PBEsol on HSE06 geometries predicts that a complex of Zr-site Sr and Zr-site Nb in monoclinic ZrO2 (charge 0, spin 1/2, about C1 symmetry, nucleus: Zr with 7 O at 2.04 to 2.32 Å, 3.91 Å from the atom with the most spin) (remark: this charge is never the stable one; the sign means little, as η is near 1) has a CQ(⁹¹Zr) of 23.7 MHz.
r2SCAN on HSE06 geometries gives a complex of the H interstitial and Hf-site Sc in ordered Hf0.5Zr0.5O2 in Pc, monoclinic (polar orthorhombic phase, Hf and Zr in alternate (001) planes, charge -1, spin 1/2, about C1 symmetry, nucleus: Zr with 7 O at 2.04 to 2.29 Å, 3.55 Å from the atom with the most spin) (remark: not checked against measurements; this charge is never the stable one) a CQ(⁹¹Zr) of 20.4 MHz.